TiSi2S4Cl3 (space group Imma)
functional: r2SCAN+rVV10
ρ: 2.25 g/cc
atomization energy per atom: 4.30 eV per atom